DFT results

Calculations on Si on the In site (SiIn) in rock-salt indium monophosphide (1 in every 16 substituted) with OFR2 (remark: doubtful: it includes the strain energy of another functional's geometry) yield a ΔE_sub of 0.39 eV. Calculations on Sb on the Ti site (SbTi) in alpha2-trititanium aluminide (1 in every 18 substituted) with HSE (remark: doubtful: it includes the strain energy of another functional's geometry) yield a ΔE_sub of -0.24 eV. Calculations on Ge on the As site (GeAs) in AsCu3S2Se2 (space group Fmm2) (1 in every 4 substituted) with GGA-PBEsol yield a ΔE_sub of -1.06 eV. With GGA-PBEsol, we obtain for Pb on the Sr site (PbSr) (site 2 of 2) in Cu2O8Sr5 (space group I4/mmm) (1 in every 15 substituted) a ΔE_sub of 3.95 eV. With GGA-PBEsol, we obtain for Ni on the Ti site (NiTi) in L12 Pd3Ti (1 in every 8 substituted) a ΔE_sub of 2.42 eV. Calculations on Bi substituting for Te (next to 1 Hg, 1 Mg and 2 Zn) in Mg2HgZnTe4 (space group Pm) (1 in 16) with AM05 yield a ΔE_sub of 1.83 eV. With r²SCAN, we obtain for Ge on the As site (GeAs) (next to 2 Al and 2 In) in AlAs3In2 (space group C222_1) (1 in every 12 substituted) a ΔE_sub of 1.76 eV. Calculations on Sb substituting for Si (site 1 of 2) in CuInSi2O6 (space group R3) (1 in 8) with revTPSS (remark: doubtful: it includes the strain energy of another functional's geometry) yield a ΔE_sub of 5.33 eV. With GGA-PBEsol, we obtain for Zr on the Lu site (ZrLu) in B2Co3Lu (space group P6/mmm) (1 in every 6 substituted) a ΔE_sub of -0.35 eV. Calculations on P substituting for Ge (site 2 of 5) in Sn2Ge5 (space group P-1) (1 in 20) with GGA-PBEsol (remark: doubtful) yield a ΔE_sub of 0.39 eV. With LDA, we obtain for Ga on the Si site (GaSi) in cadmium silicon diphosphide (space group I-42d) (1 in every 8 substituted) (remark: doubtful: it includes the strain energy of another functional's geometry) a ΔE_sub of 0.78 eV. Calculations on Bi on the Te site (BiTe) (next to 3 Pb and 3 Sn) in MgPb3Sn2Te6 (space group P-1) (1 in every 18 substituted) with LDA (remark: doubtful: it includes the strain energy of another functional's geometry) yield a ΔE_sub of 1.14 eV. Calculations on S on the O site (SO) in inverse perovskite OSnSr3 (1 in every 7 substituted) with SevenNet-l3i5 (machine-learned potential) yield a ΔE_sub of 2.19 eV. Calculations on S on the Se site (SSe) (site 8 of 8) in Pb5Se8Te2Zn5 (space group P1) (1 in every 16 substituted) with PET-OMat-S (machine-learned potential) yield a ΔE_sub of 0.02 eV. With r²SCAN, we obtain for Nb on the Hf site (NbHf) in Al3HfPd4 (space group R-3m) (1 in every 4 substituted) a ΔE_sub of 1.35 eV. With r²SCAN, we obtain for Pt on the Nb site (PtNb) (11-fold site) in pentaniobium trisilicide (space group Fmmm) (1 in every 20 substituted) (remark: doubtful) a ΔE_sub of 1.28 eV. With GGA-PBEsol, we obtain for Zr on the Yb site (ZrYb) in PbPdYb (space group P-62m) (1 in every 9 substituted) a ΔE_sub of 0.60 eV. With GGA-PBEsol, we obtain for C on the O site (CO) in OSc3Sn (space group Pm-3m) (1 in every 8 substituted) a ΔE_sub of 3.68 eV. Calculations on Hg on the Ga site (HgGa) (next to 3 N and 1 P) in Al5Ga3N4P4 (space group Pm) (1 in every 6 substituted) with GGA-PBEsol yield a ΔE_sub of 1.55 eV. With GGA-PBEsol, we obtain for As substituting for Sn in Ta3Sn (space group Pm-3n) (1 in 8) a ΔE_sub of -0.46 eV. Calculations on As on the Ge site (AsGe) in CaGe2Pd5Y (space group P4/mmm) (1 in every 8 substituted) with OFR2 (remark: doubtful: it includes the strain energy of another functional's geometry) yield a ΔE_sub of -0.23 eV. Calculations on Ba on the Sr site (BaSr) (9-fold site) in MgSr5Zn2 (space group Fmmm) (1 in every 20 substituted) with BEEF-vdW (remark: doubtful: it includes the strain energy of another functional's geometry) yield a ΔE_sub of 0.07 eV. With vdW-DF2, we obtain for S on the O site (SO) in C3Hf2OZr2 (space group R-3m) (1 in every 4 substituted) (remark: doubtful: it includes the strain energy of another functional's geometry) a ΔE_sub of 3.25 eV. With GGA-PBEsol, we obtain for Pt on the Pd site (PtPd) (next to 8 Pd and 4 Ta) in BiPd6Ta (space group P4/mmm) (1 in every 24 substituted) a ΔE_sub of -0.28 eV. Calculations on Fe on the Sb site (FeSb) (next to 3 Se and 3 Te) in Sb2Se2Te (space group R3m) (1 in every 14 substituted) with HSE (remark: doubtful: it includes the strain energy of another functional's geometry) yield a ΔE_sub of -0.14 eV. With r²SCAN+D4, we obtain for Cl substituting for I (5-fold site) in Cs3LaI6 (space group P42/m) (1 in 24) (remark: doubtful: it includes the strain energy of another functional's geometry) a ΔE_sub of -0.78 eV. Calculations on Zr substituting for Ca in Ca4AlSn3 (space group C2/c) (1 in 16) with LDA (remark: doubtful: it includes the strain energy of another functional's geometry) yield a ΔE_sub of 1.37 eV. With r²SCAN, we obtain for Ga on the Sn site (GaSn) in L12 Pd3Sn (1 in every 8 substituted) a ΔE_sub of 0.25 eV. Calculations on W on the Ga site (WGa) in full-Heusler Co2GaMn (1 in every 8 substituted) with r²SCAN+rVV10 yield a ΔE_sub of 0.30 eV. Calculations on Zn on the Cu site (ZnCu) in Cu2Pt3 (space group P-3m1) (1 in every 14 substituted) with vdW-DF-C09 (remark: doubtful: it includes the strain energy of another functional's geometry) yield a ΔE_sub of -0.99 eV. Calculations on Se on the As site (SeAs) (site 1 of 3) in As5In8N3 (space group Pmm2) (1 in every 10 substituted) with vdW-DF2 (remark: doubtful: it includes the strain energy of another functional's geometry) yield a ΔE_sub of -0.91 eV. With HSE, we obtain for Na on the Sr site (NaSr) in AgLa2Sr (space group P4mm) (1 in every 8 substituted) a ΔE_sub of 0.38 eV.